Calculated properties

crystal	system	functional	remark	result
bare (111) face of copper	reaction [C4H9S]* + AlHMe2 → Me* + [C4H9S]AlHMe (AlHMe2 = hydridodimethylaluminium) at a full inhibitor layer of butanethiol (bound by BuSH → C4H9S* + ½ H2; 6.1 per nm²), supercell area 1.48 nm², p_gas = 10 Pa	transition-state theory on rev-vdW-DF2//r²SCAN+rVV10	not checked against measurements; from a constrained structure, not a true saddle; the top may be a constrained point on the way into the layer; with estimated vibrations	lg(r_net / s⁻¹) per site, competing pathways excluded, T = 150 °C -20.5; lg(r_net / s⁻¹) per site, competing pathways excluded, T = 250 °C -16.4; lg(r_net / s⁻¹) per site, competing pathways excluded, T = 350 °C -13.5
bare Ru(0001)	reaction C6H13S* → C6H13* + S* at a full inhibitor layer of hexanethiol (bound by HexSH → C6H13S* + ½ H2; 5.7 per nm²), 1.57 nm² cell	transition-state theory on optB88-vdW//r²SCAN+rVV10	r2SCAN+rVV10 missed its lab check on layers' densities and losses; the loss may only thin the layer; the product can fall back, so it assumes a further step that takes 1 s; the products may lie far above their lowest places; with estimated vibrations	lg(r_net / s⁻¹) per site, competing pathways excluded, T = 150 °C -3.0; lg(r_net / s⁻¹) per site, competing pathways excluded, T = 250 °C -2.5; lg(r_net / s⁻¹) per site, competing pathways excluded, T = 350 °C -2.1; lg(r_net / s⁻¹) per site, competing pathways excluded, T = 450 °C -1.9
α-cristobalite SiO2(101) with 4.9 single silanols per nm²	reaction O-H* + MoCl5 → O-MoCl4* + HCl at a full inhibitor layer of (dimethylamino)trimethylsilane (bound by SiMe3(NMe2) + H* → SiC3H9* + C2H7N; 2.5 per nm²), 1.63 nm² cell, gas at 10 Pa	transition-state theory on r²SCAN+rVV10	not checked against measurements; with estimated vibrations	lg(r_net / s⁻¹) per site, competing pathways excluded, T = 250 °C -14.4; lg(r_net / s⁻¹) per site, competing pathways excluded, T = 400 °C -11.6; lg(r_net / s⁻¹) per site, competing pathways excluded, T = 550 °C -9.9
bare (110) face of tungsten	reaction Mo(CO)6 → Mo(CO)5* + CO* at a full inhibitor layer of aniline (bound by aniline → C6H6N* + ½ H2; 2.7 per nm²), less one molecule per cell,, supercell area 1.48 nm², p_gas = 10 Pa	transition-state theory on rev-vdW-DF2//r²SCAN+rVV10	not checked against measurements; an upper limit; other bonds change too; with estimated vibrations	lg(r_net / s⁻¹) per site, competing pathways excluded, T = 150 °C 4.2; lg(r_net / s⁻¹) per site, competing pathways excluded, T = 250 °C 4.2; lg(r_net / s⁻¹) per site, competing pathways excluded, T = 350 °C 4.1
amorphous HfO2 with 6.7 OH per nm²	reaction Hf(NMe2)4 → HfC8H24N4(H)* (in which the surface's O-H bond parts, with what it took from the surface in brackets; Hf(NMe2)4 = tetrakis(dimethylamido)hafnium) at a full inhibitor layer of pinacolborane (bound by HBpin + H* → BC6H12O2* + H2; 3.3 per nm²), 1.19 nm² cell, gas at 10 Pa	transition-state theory on optB88-vdW//r²SCAN+rVV10	not checked against measurements; a higher saddle may lie on the way; one patch of a glass that a learned potential made; the product can fall back, so it assumes a further step that takes 1 s; with estimated vibrations	lg(r_net / s⁻¹) per site, competing pathways excluded, T = 150 °C -35.4; lg(r_net / s⁻¹) per site, competing pathways excluded, T = 250 °C -32.6; lg(r_net / s⁻¹) per site, competing pathways excluded, T = 350 °C -30.7
clean (100)-oriented TiN surface	reaction Y(MeCp)3 → Y(MeCp)2* + MeCp* (Y(MeCp)3 = tris(methylcyclopentadienyl)yttrium) at a full inhibitor layer of butanethiol (bound by BuSH → C4H9S* + ½ H2; 5.6 per nm²), supercell area 1.78 nm², p_gas = 10 Pa	transition-state theory on rev-vdW-DF2//r²SCAN+rVV10	not checked against measurements; a structure isn't fully relaxed; a surface atom is drawn up, over an unknown barrier; from a constrained structure, not a true saddle; its electronic state is in doubt; the final products' energy is unknown; the reference layer relaxed to a lower form; with estimated vibrations	lg(r_net / s⁻¹) per site, competing pathways excluded, T = 150 °C -97.2; lg(r_net / s⁻¹) per site, competing pathways excluded, T = 250 °C -79.1; lg(r_net / s⁻¹) per site, competing pathways excluded, T = 350 °C -66.8
bare (110) face of molybdenum	reaction [C5H13O2Si]* + Mo(CO)6 → [C5H13O2Si]Mo(CO)5* + CO at a full inhibitor layer of trimethoxy(propyl)silane (bound by Si(nPr)(OMe)3 → SiC5H13O2* + CH2O* + ½ H2; 2.0 per nm²), supercell area 1.54 nm², p_gas = 10 Pa	transition-state theory on optB88-vdW//r²SCAN+rVV10	not checked against measurements; from a constrained structure, not a true saddle; the top may be a constrained point on the way into the layer; with estimated vibrations	lg(r_net / s⁻¹) per site, competing pathways excluded, T = 150 °C -6.0; lg(r_net / s⁻¹) per site, competing pathways excluded, T = 250 °C -5.9; lg(r_net / s⁻¹) per site, competing pathways excluded, T = 350 °C -5.2